DFT (PBEsol) predicts that Mg2ZrSiO6 [R3] has a conduction-band effective mass of 1.63 m0. DFT (r2SCAN) predicts that Cs2NaCoC6N6 [Fm-3m, #225] ((001) in-plane biaxial strain of +3.6%, no out-of-plane cell relaxation) (remark: doubtful) has a conduction-band effective mass of 6.62 m0. DFT-LDA gives CdSn3O4 [I4mm, #107] a conduction-band effective mass of 0.66 m0. DFT (r2SCAN) gives MgHg3Te4 [P-4m2, #115] (remark: doubtful: the gap is so narrow that the bands may be inverted) a conduction-band effective mass of 0.03 m0. hybrid DFT (HSE06) gives SiO2 [P21] (+1.5% shear strain between [100] and [010]) a conduction-band effective mass of 0.57 m0. In the lab, SiO2 (amorphous) shows an electron mass of 0.5 m_e (film, tunnelling effective mass, thermally grown thin oxide, Fowler-Nordheim tunnelling). optB88-vdW predicts that Mg2C (dimagnesium carbide) [Fm-3m, #225] has a conduction-band effective mass of 0.26 m0. hybrid DFT (HSE06) gives Li2MgCl2Br2 [Cmmm, #65] a conduction-band effective mass of 0.34 m0. DFT (PBEsol) gives KTlBr2 [R-3m, #166] a conduction-band effective mass of 0.41 m0. rVV10 predicts that CTe2 (carbon ditelluride) [Pbcn, #60] (remark: doubtful) has a conduction-band effective mass of 0.59 m0. hybrid DFT (HSE06) predicts that Ga2Al4As3Sb3 [P3m1, #156] has a conduction-band effective mass of 0.09 m0. DFT (PBEsol) predicts that Cs2SnCl5Br [I4mm] has a conduction-band effective mass of 0.50 m0. DFT (PBEsol) gives Ba2SiO4 (barium orthosilicate) [P21/m, #11] (ε_biax = -2.4% in the (100) plane) (remark: doubtful) a conduction-band effective mass of 0.43 m0.